crystal & space group & case & theory & remark & result & measured \\
\hline
AlAs$_{4}$GaMgSn & I$\bar{4}$ & under 2 GPa & PBEsol & - & calculated band gap 0.87 eV & - \\
Mg2Zn2S3Te & Amm2 & -2.4% uniaxial strain along [010] & PBEsol & - & strain energy 2.750 meV atom⁻¹; uniaxial stress (+ tensile, − compressive) -1.600 GPa & - \\
AlHO$_{3}$Sr$_{2}$ & I4mm & - & r2SCAN & - & lattice parameter a 3.754 angstrom; length of lattice vector c 12.84 angstrom; density ρ 4.611 g/cm^3; nearest-neighbor distance averaged over all atoms 2.128 angstrom & - \\
BaCa2As2 & P-3m1 & - & PET-OMAD-S (machine-learned potential) & - & average volume per atom 31.9 Å³/atom & - \\
Cu2InSnSb2 & R3m & - & PBEsol & without LO-TO splitting & maximum zone-center phonon frequency (no LO-TO splitting) 163 1/cm & - \\
Pt$_{2}$Se$_{6}$Sn & C2/m & - & rVV10 & doubtful: the gap is so narrow that the bands may be inverted & harmonic mean of the directional hole effective masses 0.307 m_e & - \\
CaAs2N4 & Cc & - & r2SCAN & - & average volume per atom 13.7 Å³/atom & - \\
CuSe$_{3}$SnY & Ama2 & - & r2SCAN & - & heat of formation -1.09 eV per atom & - \\
Cd3Mg2S4Se & R3m & - & HSE06 & - & heat of formation -1.08 eV per atom & - \\
InGa5As3Sb3 & P3m1 & +1.6% biaxial strain in the (0001) plane & r²SCAN50 & - & average volume per atom 26.5 Å³/atom & - \\
Cu$_{2}$S$_{3}$Si & Imm2 & - & r2SCAN & - & calculated band gap 0.41 eV & Cu2S3Si (phase not stated): band gap 2.56 eV \\
scandium oxysulphide & P$\bar{3}$m1 & - & DSH & - & calculated band gap 3.87 eV & - \\
MnNbPt$_{2}$ & P4/mmm & - & HSE06 & - & average volume per atom 15.5 Å³/atom & - \\
BaCaNbO$_{6}$Sc & F$\bar{4}$3m & - & r2SCAN & - & average volume per atom 13.4 Å³/atom & - \\
BeMnO$_{4}$Zn$_{2}$ & I$\bar{4}$2m & uniaxial ε_[110] = -2.4%, ε$_{⊥}$ = 0 & PBEsol & without LO-TO splitting & maximum zone-center phonon frequency (no LO-TO splitting) 696 1/cm & - \\
Hg$_{2}$SSe$_{2}$Zn & P3m1 & - & r2SCAN & - & lowest ω$_{opt}$(Γ) (< 0 if imaginary) 14.33 1/cm & - \\